DFT results

indium arsenide InAs, thin film exposing the (110) face, ≈11 Å thick, As → Sb substitution at the outermost As sites by DFT (PBEsol) => average nearest-neighbor distance ⟨dNN⟩ 2.645 angstrom, distance between the outermost atomic planes 9.604 angstrom, dNN between a substituted site and the rest of the film 2.757 angstrom